DFT results

compound; system; theory; remark; core-level Ta 4f7/2 binding energy (from the Fermi level, calibrated to one measured line) [eV]
distorted cubic TaN(100) without adsorbates; "surface Ta atom (bonded to 5 N, and to I of the adsorbate; 0.5 Å below the adsorbate-free surface's top heavy atom; one of 4 alike) beside intact adsorbed HfI4, adsorbed at an areal density of 0.65/nm²"; PBEsol ΔSCF on r2SCAN+rVV10 geometries; "its lab check passed, but had no case like this; the thin slab distorts; the surface is metastable, as it has a lower form; the slab is probably too thin, so it may be 0.4 eV off; its calibration, in a metal, may not carry over"; 23.68